Computed values

La6CoSn2 [P-62m] (+0.75% biaxial strain in the (0001) plane) was studied in r2SCAN+rVV10, where its electronic density of states near the Fermi level (within about 0.2 eV) equals 1.240 states/eV per atom, its strain-induced change in total energy equals 0.844 meV atom⁻¹ and its avg. in-plane stress (+ = tension) equals 0.609 GPa.